DFT results

Formula  Space group  Theory  Bulk modulus K [GPa]
HgSnS2  #166  MACE-MPA-0 (machine-learned potential)  19